Relaxed structures from a DFT study of B on Si's site next to interstitial O in SiC (P63mc); 4H polytype

They can include metastable forms, forms that only their symmetry keeps from distorting, and reference structures, such as a clean host or a free molecule. Many lattices were held, and may come from another functional. Learned potentials proposed many of the starting structures, and made any amorphous part.

A supercell with the defect (1 B, 48 C, 1 O and 47 Si atoms, charge -1), relaxed in r2SCAN:
97
Lattice="9.2337 5.3311 0 -9.2337 5.3311 0 0 5.3311 10.0772" pbc="T T T"
Si -4.609 2.663 0.001
Si 1.546 2.672 0.006
Si -6.14 5.337 0.002
Si -3.076 5.346 0.002
Si 1.552 7.991 0.011
Si 4.607 2.692 0.055
Si 3.098 5.302 0.062
C 6.46 5.501 1.771
C 1.543 2.669 1.896
C -1.474 2.754 1.873
C -6.124 5.325 1.89
C -3.074 5.37 1.896
C 0.01 5.36 1.887
C -1.536 8.016 1.886
C 1.573 7.979 1.9
C 4.639 7.989 1.889
C 0.109 10.674 1.876
C 3.111 5.242 1.956
C -4.674 8.067 1.952
Si 0.025 1.791 2.516
Si -4.599 4.445 2.521
Si 1.534 4.445 2.531
Si -1.522 4.5 2.52
Si 3.117 7.039 2.539
Si -6.154 7.103 2.53
Si 0.012 7.119 2.52
Si -3.117 7.172 2.538
Si 6.247 7.213 2.482
Si -1.402 9.797 2.481
Si 1.598 9.76 2.52
B 4.324 4.273 2.706
O 5.562 4.983 2.735
C -1.562 4.443 4.416
C 1.481 4.429 4.427
C -6.195 7.059 4.426
C -3.102 7.113 4.431
C -0.013 7.101 4.416
C 3.071 7.081 4.431
C 6.153 7.105 4.374
C -1.539 9.772 4.374
C 1.529 9.752 4.415
C 4.607 9.764 4.417
C -0.014 12.431 4.411
C -4.824 9.652 4.457
Si -3.186 10.599 4.874
Si -3.095 5.334 5.041
Si -0.029 5.325 5.042
Si -7.713 7.984 5.043
Si -1.555 8.006 5.023
Si 1.533 7.981 5.037
Si 4.614 7.979 5.027
Si 7.677 7.986 5.032
Si 3.058 10.636 5.045
Si -0.016 10.655 5.031
Si 3.016 5.297 5.072
Si -4.678 7.956 5.071
C -0.009 5.329 6.93
C -1.545 8.005 6.915
C 1.533 7.992 6.927
C 4.613 7.991 6.919
C -3.105 10.65 6.861
C 3.07 10.648 6.934
C -0.005 10.662 6.921
C 6.149 10.66 6.935
C -1.548 13.324 6.922
C 1.531 13.32 6.935
C -4.632 7.971 6.957
C -6.18 10.662 6.957
Si -1.538 6.231 7.547
Si -3.093 8.893 7.538
Si -0.003 8.89 7.549
Si -4.619 11.546 7.549
Si -1.567 11.536 7.526
Si 1.531 6.222 7.568
Si -6.164 8.882 7.569
Si 3.075 8.876 7.563
Si 6.146 8.878 7.558
Si 1.538 11.543 7.569
Si 4.603 11.537 7.577
Si -0.008 14.212 7.559
C -1.507 6.245 9.434
C -3.075 8.897 9.447
C 0.014 8.901 9.442
C -1.539 11.555 9.436
C 1.552 6.23 9.455
C -6.151 8.888 9.462
C 3.079 8.883 9.455
C 6.153 8.89 9.456
C 1.559 11.546 9.471
C 4.615 11.542 9.469
C -4.609 11.571 9.461
C 0.007 14.218 9.457
Si 6.188 10.68 10.027
Si -1.521 8.025 10.064
Si -9.206 10.67 10.07
Si 0.007 10.675 10.073
Si -1.54 13.332 10.073

A supercell with the defect (1 B, 48 C, 1 O and 47 Si atoms, charge -1), relaxed in HSE06:
97
Lattice="9.2337 5.3311 0 -9.2337 5.3311 0 0 5.3311 10.0772" pbc="T T T"
Si -4.609 2.663 0
Si 1.546 2.672 0.006
Si -6.14 5.337 0.001
Si -3.076 5.346 0.002
Si 1.552 7.991 0.011
Si 4.607 2.693 0.056
Si 3.098 5.302 0.063
C 6.454 5.498 1.775
C 1.543 2.669 1.896
C -1.474 2.755 1.873
C -6.123 5.326 1.89
C -3.074 5.371 1.896
C 0.012 5.36 1.888
C -1.536 8.015 1.886
C 1.574 7.978 1.901
C 4.639 7.989 1.889
C 0.11 10.674 1.876
C 3.115 5.24 1.958
C -4.675 8.07 1.954
Si 0.025 1.791 2.516
Si -4.598 4.446 2.521
Si 1.536 4.444 2.532
Si -1.521 4.501 2.52
Si 3.117 7.039 2.538
Si -6.154 7.104 2.531
Si 0.012 7.12 2.521
Si -3.117 7.172 2.538
Si 6.248 7.213 2.482
Si -1.401 9.798 2.481
Si 1.599 9.76 2.52
B 4.327 4.274 2.707
O 5.565 4.984 2.73
C -1.563 4.443 4.417
C 1.48 4.428 4.427
C -6.195 7.059 4.427
C -3.103 7.112 4.432
C -0.013 7.1 4.416
C 3.071 7.081 4.431
C 6.152 7.104 4.374
C -4.823 9.652 4.45
C -1.54 9.772 4.374
C 1.528 9.751 4.415
C 4.606 9.763 4.418
C -0.014 12.431 4.412
Si -3.188 10.598 4.872
Si -3.095 5.333 5.041
Si -0.03 5.325 5.043
Si -7.713 7.984 5.044
Si -1.555 8.006 5.023
Si 1.532 7.98 5.037
Si 4.614 7.978 5.026
Si 7.677 7.985 5.031
Si 3.058 10.635 5.045
Si -0.017 10.655 5.031
Si 3.016 5.297 5.071
Si -4.678 7.956 5.07
C -0.009 5.329 6.931
C -1.545 8.005 6.915
C 1.533 7.992 6.927
C 4.613 7.991 6.919
C -3.106 10.65 6.86
C 3.07 10.648 6.934
C -0.005 10.662 6.921
C 6.149 10.66 6.936
C -1.548 13.324 6.922
C 1.531 13.32 6.936
C -4.632 7.971 6.957
C -6.18 10.662 6.956
Si -1.539 6.231 7.547
Si -3.093 8.893 7.538
Si -0.003 8.89 7.549
Si -4.619 11.546 7.549
Si -1.567 11.536 7.525
Si 1.531 6.222 7.568
Si -6.164 8.882 7.569
Si 3.075 8.876 7.563
Si 6.146 8.878 7.558
Si 1.538 11.543 7.57
Si 4.602 11.537 7.577
Si -0.008 14.212 7.559
C -1.507 6.245 9.435
C -3.076 8.897 9.447
C 0.014 8.901 9.442
C -1.539 11.555 9.435
C 1.552 6.23 9.454
C -6.152 8.888 9.462
C 3.079 8.883 9.455
C 6.153 8.89 9.456
C 1.56 11.546 9.471
C 4.615 11.542 9.469
C -4.609 11.572 9.461
C 0.007 14.218 9.457
Si 6.188 10.68 10.027
Si -1.521 8.025 10.063
Si -9.206 10.67 10.07
Si 0.007 10.675 10.073
Si -1.54 13.331 10.073

A supercell with the defect (1 B, 48 C, 1 O and 47 Si atoms, charge -1), relaxed in PBEsol:
97
Lattice="9.2337 5.3311 0 -9.2337 5.3311 0 0 5.3311 10.0772" pbc="T T T"
Si -4.609 2.664 0
Si 1.546 2.672 0.007
Si -6.139 5.338 0
Si -3.076 5.346 0.002
Si 1.552 7.991 0.011
Si 4.608 2.693 0.057
Si 3.098 5.301 0.065
C 6.455 5.498 1.776
C 1.544 2.67 1.896
C -1.471 2.758 1.872
C -6.12 5.327 1.889
C -3.074 5.374 1.896
C 0.014 5.361 1.887
C -1.536 8.014 1.887
C 1.576 7.977 1.901
C 4.638 7.99 1.889
C 0.114 10.676 1.875
C 3.123 5.236 1.961
C -4.674 8.079 1.957
Si 0.025 1.791 2.517
Si -4.596 4.446 2.521
Si 1.536 4.445 2.532
Si -1.52 4.505 2.521
Si 3.119 7.037 2.538
Si -6.154 7.104 2.53
Si 0.013 7.121 2.521
Si -3.117 7.174 2.539
Si 6.248 7.218 2.483
Si -1.395 9.795 2.482
Si 1.603 9.759 2.521
B 4.318 4.269 2.709
O 5.567 4.984 2.745
C -1.565 4.442 4.417
C 1.478 4.429 4.426
C -6.196 7.057 4.425
C -3.103 7.112 4.432
C -0.014 7.1 4.416
C 3.071 7.081 4.431
C 6.152 7.104 4.373
C -4.832 9.647 4.444
C -1.54 9.772 4.373
C 1.527 9.75 4.415
C 4.606 9.763 4.417
C -0.014 12.431 4.411
Si -3.192 10.595 4.864
Si -3.096 5.333 5.042
Si -0.032 5.325 5.043
Si -7.713 7.984 5.043
Si -1.555 8.006 5.023
Si 1.532 7.98 5.037
Si 4.614 7.978 5.026
Si 7.676 7.985 5.031
Si 3.057 10.633 5.045
Si -0.017 10.655 5.031
Si 3.012 5.299 5.073
Si -4.679 7.952 5.072
C -0.01 5.329 6.931
C -1.546 8.005 6.915
C 1.533 7.992 6.926
C 4.613 7.991 6.918
C -3.107 10.649 6.852
C 3.069 10.647 6.933
C -0.005 10.663 6.921
C 6.148 10.66 6.937
C -1.548 13.324 6.922
C 1.531 13.32 6.936
C -4.632 7.971 6.957
C -6.18 10.663 6.957
Si -1.54 6.231 7.548
Si -3.094 8.895 7.537
Si -0.003 8.89 7.549
Si -4.618 11.546 7.548
Si -1.569 11.535 7.522
Si 1.529 6.223 7.569
Si -6.164 8.883 7.569
Si 3.075 8.876 7.563
Si 6.145 8.877 7.558
Si 1.538 11.543 7.57
Si 4.602 11.537 7.577
Si -0.009 14.211 7.559
C -1.508 6.245 9.437
C -3.076 8.898 9.446
C 0.015 8.901 9.441
C -1.539 11.554 9.433
C 1.552 6.23 9.455
C -6.152 8.889 9.461
C 3.08 8.883 9.455
C 6.152 8.889 9.456
C 1.561 11.546 9.472
C 4.614 11.542 9.469
C -4.608 11.573 9.46
C 0.007 14.217 9.458
Si 6.186 10.679 10.028
Si -1.522 8.025 10.063
Si -9.207 10.67 10.07
Si 0.007 10.675 10.072
Si -1.54 13.331 10.072

A supercell with the defect (1 B, 48 C, 1 O and 47 Si atoms, charge -1), relaxed in RPBE:
97
Lattice="9.2337 5.3311 0 -9.2337 5.3311 0 0 5.3311 10.0772" pbc="T T T"
Si -4.609 2.663 0
Si 1.546 2.672 0.007
Si -6.139 5.338 0.001
Si -3.076 5.346 0.002
Si 1.552 7.991 0.011
Si 4.607 2.692 0.056
Si 3.097 5.302 0.064
C 6.464 5.503 1.766
C 1.543 2.67 1.896
C -1.471 2.758 1.872
C -6.121 5.326 1.889
C -3.074 5.373 1.896
C 0.013 5.362 1.887
C -1.537 8.015 1.887
C 1.575 7.977 1.901
C 4.637 7.989 1.89
C 0.114 10.676 1.876
C 3.119 5.237 1.959
C -4.675 8.076 1.955
Si 0.025 1.791 2.517
Si -4.596 4.445 2.521
Si 1.534 4.445 2.531
Si -1.521 4.504 2.521
Si 3.117 7.037 2.538
Si -6.154 7.102 2.53
Si 0.012 7.121 2.521
Si -3.118 7.173 2.538
Si 6.248 7.216 2.483
Si -1.397 9.796 2.482
Si 1.602 9.759 2.521
B 4.315 4.267 2.707
O 5.567 4.984 2.74
C -1.565 4.443 4.417
C 1.478 4.429 4.426
C -6.196 7.057 4.425
C -3.103 7.112 4.432
C -0.014 7.1 4.416
C 3.071 7.081 4.431
C 6.153 7.104 4.375
C -4.829 9.648 4.448
C -1.54 9.772 4.375
C 1.527 9.75 4.415
C 4.606 9.763 4.417
C -0.014 12.431 4.412
Si -3.19 10.596 4.872
Si -3.096 5.333 5.042
Si -0.032 5.325 5.043
Si -7.713 7.984 5.043
Si -1.555 8.007 5.023
Si 1.532 7.98 5.037
Si 4.614 7.978 5.026
Si 7.677 7.985 5.032
Si 3.057 10.633 5.045
Si -0.016 10.655 5.031
Si 3.012 5.299 5.073
Si -4.678 7.952 5.072
C -0.009 5.329 6.931
C -1.546 8.006 6.915
C 1.533 7.992 6.927
C 4.613 7.991 6.918
C -3.106 10.65 6.855
C 3.069 10.647 6.933
C -0.005 10.663 6.922
C 6.149 10.66 6.937
C -1.548 13.324 6.922
C 1.531 13.32 6.936
C -4.631 7.971 6.958
C -6.179 10.663 6.958
Si -1.539 6.232 7.546
Si -3.093 8.894 7.538
Si -0.003 8.89 7.549
Si -4.618 11.546 7.549
Si -1.569 11.536 7.524
Si 1.53 6.223 7.569
Si -6.164 8.883 7.569
Si 3.075 8.876 7.563
Si 6.145 8.877 7.558
Si 1.538 11.543 7.57
Si 4.602 11.536 7.577
Si -0.008 14.212 7.56
C -1.505 6.246 9.433
C -3.076 8.898 9.446
C 0.015 8.902 9.441
C -1.539 11.555 9.434
C 1.552 6.23 9.455
C -6.151 8.888 9.461
C 3.08 8.883 9.455
C 6.152 8.889 9.455
C 1.561 11.546 9.471
C 4.613 11.541 9.469
C -4.607 11.573 9.46
C 0.007 14.217 9.457
Si 6.188 10.68 10.022
Si -1.521 8.025 10.063
Si -9.207 10.67 10.07
Si 0.007 10.675 10.072
Si -1.54 13.331 10.073
